Calculated properties

When strontium-doped wurtzite Zn$_{0.67}$Mg$_{0.33}$O (16.7% of cation sites) (stress-free, one quasi-random Zn24Mg16Sr8O48 cell) is calculated with r2SCAN+rVV10, the mean Bader charge on Zn atoms is 1.25 e, the mean Bader charge on Mg atoms is 1.73 e, the mean Bader charge on Sr atoms is 1.53 e and the mean Bader charge on O atoms is -1.46 e.
When gaseous SnH3(hmds) (name: (bis(trimethylsilyl)amido)trihydridotin) is calculated with G0W0@ωB97X-D3(BJ)//ωB97X-D3(BJ) (remark: not checked against measurements), the binding energy of occupied level 2 counted down from the HOMO, degenerate levels counted once is 10.3 eV, the binding energy of occupied level 3 counted down from the HOMO, degenerate levels counted once is 10.7 eV, the binding energy of occupied level 4 counted down from the HOMO, degenerate levels counted once is 11.3 eV, the binding energy of occupied level 5 counted down from the HOMO, degenerate levels counted once is 11.4 eV, the binding energy of occupied level 6 counted down from the HOMO, degenerate levels counted once is 12.0 eV and the binding energy of occupied level 7 counted down from the HOMO, degenerate levels counted once is 12.0 eV.
We ran harmonic transition-state theory on rev-vdW-DF2 on I elimination from adsorbed cyclo[C(CH$_{3}$)(SiI)CHCHCHCH] to cyclo[C(CH$_{3}$)(Si)CHCHCHCH]* and I* on the ZrSi$_{2}$(021) surface terminated by Si (axes c < a < b) (remark: this method missed its lab check on barriers) and found that its log₁₀ of the forward rate constant k$_{f}$ (s⁻¹) at 200 °C is 11.8, its log₁₀ of the forward rate constant k$_{f}$ (s⁻¹) at 300 °C is 12.3, its log₁₀ of the forward rate constant k$_{f}$ (s⁻¹) at 400 °C is 12.6 and its lg(k$_{rev}$/s⁻¹) at 300 °C, site-normalised, unit coverages is 1.7.
We ran rev-vdW-DF2 on chd adsorbed on Ru(0001) precovered with 2.9 PF$_{3}$ per nm² (1.02 nm² cell, chd: 1,3-cyclohexadiene) and found that its Bader net charge Q$_{ads}$ is -0.15 e, its work function change upon adsorption, ΔΦ is -0.72 eV and its top harmonic vibrational frequency of the adsorbed species is 3096 1/cm.
We ran PBEsol on perovskite SrHfO$_{3}$:Cd (1 Cd_Sr per 8 f.u.) (stress-free, space group P-4m2, pseudocubic axes a ≤ b ≤ c) (remark: the same calculation in r2SCAN+rVV10 missed its lab check) and found that its a-axis soft-mode frequency is 44 1/cm, its soft-mode frequency (E ∥ b) is 44 1/cm, its soft-mode frequency (E ∥ c) is 42 1/cm, its relative contribution of the soft mode to the lattice dielectric constant along a is 0.18, its soft-mode dielectric strength normalised to the sum over all polar phonons (E ∥ b) is 0.18 and its soft-mode dielectric strength normalised to the sum over all polar phonons (E ∥ c) is 0.56.
We ran LAK + Landauer transport on the Mo-substituted Σ5 (210)[001] STGB (Al site) of CsCl-type RuAl (0.84 solute atoms per nm²) (remark: the same calculation in r2SCAN missed its lab check on pure metals' clean boundaries; the solute hardly binds there; the solute's site lies off the boundary plane; may not be converged) and found that its excess specific resistance relative to the clean boundary is 0.15 fΩ m², its RA is 2.10 fΩ m², its mean probability of electron backscattering at the interface is 73.6 % and its specific Landauer conductance (per unit area) is 0.3511 ×10¹⁵ S/m².
We ran PBEsol on the non-polar Pbcn phase of HfO$_{2}$ with 6.25% of the cations replaced by Sc and 1.56% of the O sites vacant for charge compensation (clamped to the polar phase's (001) plane at -1% biaxial strain, in its own lowest orientation, one quasi-random Hf30Sc2O63 cell) (remark: not checked against measurements) and found that its total energy relative to the ferroelectric orthorhombic (Pca2_1) film is 69.9 meV per formula unit.
We ran r2SCAN on the Ga–C complex (Ga$_{Si}$–C$_{i}$) in 4H-silicon carbide (No. 186) (4H polytype, charge 0, Cs symmetry, local vibrational mode: the only one, mainly a stretch of C-C) and found that its kinetic energy distribution (KED) fraction for the C atom in the defect is 0.50, its squared amplitude of the mode's normalized mass-weighted eigenvector on one C atom 1.28 Å from the defect's C is 0.49 and its inclination to the c axis of the motion of the carbon atom in the defect is 86 °.
When a Ga atom (neighbours O at 1.80, 1.80 and 1.80 Å; H at 1.68 Å; nearest metal Ga at 3.03 Å; 1.68 Å from the defect) at an O vacancy holding one H (charge +1; as H on metal; the missing O was bonded to 2 Ga and 1 Zn; nearest metals Ga at 1.8 Å, Ga at 1.8 Å, Zn at 2.6 Å, Zn at 3.2 Å and Ga at 3.4 Å) in amorphous phase of In-Ga-Zn-O with 1:3:6 cation stoichiometry is calculated with r2SCAN ΔSCF (remark: not checked against measurements; a learned potential made the glass; without the cell's charged background, about 0.2 eV higher per unit of positive charge), the Ga 2p core-level binding energy shift relative to the Ga average in the defect-free film is 0.14 eV.
When Si on Ga's site next to a vacancy of P in zinc-blende GaP (F-43m) (charge +1, spin 1/2, about Cs symmetry, nucleus: Ga with 4 P at 2.35 to 2.39 Å, 3.91 Å from the atom with the most spin, mean of 2 alike) is calculated with DD-PBE0 on HSE06 geometries (remark: this charge is never the stable one), the integrated spin magnetization in the atom's Voronoi volume is 0.023 electrons.
We ran HSE06-D3(BJ)//r2SCAN+rVV10 on the reaction O-H* + InMe3 → O-InMe2* + CH4 (first ligand exchange) on Si(111), with one OH on each top Si atom (1.15 nm² cell) (remark: not checked against measurements) and found that its reactant E$_{ad}$ (negative for exothermic adsorption) is -0.85 eV, its reaction energy after byproduct desorption, relative to the separated reactants is -1.53 eV, its energy of the adsorbed products relative to the separated reactants, prior to desorption is -1.73 eV and its gaseous product desorption energy is 0.19 eV.
We ran r2SCAN+rVV10 on Pr-doped monoclinic Hf$_{0.5}$Zr$_{0.5}$O$_{2}$ (P21/c) with Pr on 6.25% of cation sites and charge-compensating vacancies on 1.56% of O sites (stress-free, one quasi-random Hf15Zr15Pr2O63 cell) and found that its mean Bader charge on Pr atoms is 2.22 e, its mean Bader charge on Hf atoms is 2.72 e, its mean Bader charge on Zr atoms is 2.67 e and its mean Bader charge on O atoms is -1.35 e.